DFT results

| Compound | Space group | Theory | Calculated occupied-unoccupied gap [eV] |
|---|---|---|---|
| monoclinic nickel phosphorus trisulfide | C2/m | DFT-LDA | 0.109 |